## β-phase Ga$_2$O$_3$ (C2/m) doped on Ga sites to Nb/(Nb + Ga) = 1.67 at.% (6.3×10²⁰ Nb atoms/cm³), neutral dopant in a periodic supercell, site coordinated by 6 O, undoped r2SCAN lattice parameters, C$_s$ site symmetry, without SOC
r2SCAN results
remark: not checked against measurements; dopant states pin the Fermi level, so the carrier count is an estimate
band centre of the lowest spin-majority Nb d band within the conduction band, measured from the valence band maximum: 3.80 eV
E$_d$,min − E$_V$ for the lowest majority-spin Nb d level in the conduction band: 3.79 eV
top of the lowest majority-spin Nb d level in the conduction band above the valence band edge: 3.80 eV
occupancy f of the lowest Nb-d level in the CB (majority spin): 7 %
Nb-projected weight of the lowest spin-majority Nb d state in the conduction band: 76 %

## HCOO adsorbed on the (321) face of molybdenum already covered with 2.4 cyclopentadienyl ligands per square nanometer, supercell area of 1.67 nm²
optB88-vdW//rev-vdW-DF2 results
remark: the same calculation in rev-vdW-DF2 missed its lab check on clean surfaces; the layer has a lower arrangement that the search missed
ΔE$_{form}$ with H$_2$O, CH$_4$ and H$_2$ gases as the energy reference: -0.48 eV

## hydrogen transfer to the surface (SiH$_3$N(CH$_3$)$_2$* → SiH$_2$N(CH$_3$)$_2$* + H*) on Si-terminated TaSi$_2$(10-12) with an initial Si adatom density of 11.8 nm⁻², supercell area of 1.53 nm²
harmonic transition-state theory on RPBE//rev-vdW-DF2 results
remark: the saddle has no imaginary mode on a rigid slab; may be too fast, as any rise to the separated fragments isn't counted
200 °C forward rate constant, log10(k/s⁻¹): 3.8
300 °C forward rate constant, log10(k/s⁻¹): 5.2
400 °C forward rate constant, log10(k/s⁻¹): 6.1
log10 of the probability of reaction per surface impingement from the gas at 300 °C: -12.4

## CH$_2$CHCCH adsorbed on the Si/Ti-terminated Ti$_5$Si$_3$(0001) surface
optB88-vdW//rev-vdW-DF2 results
remark: the same calculation in rev-vdW-DF2 missed its lab check on binding energies; the program warned about an electronic state
G$_{ads}$ (harmonic), 10 Pa, 200 °C: -3.08 eV
G$_{ads}$ (harmonic), 10 Pa, 300 °C: -2.78 eV
G$_{ads}$ (harmonic), 10 Pa, 400 °C: -2.48 eV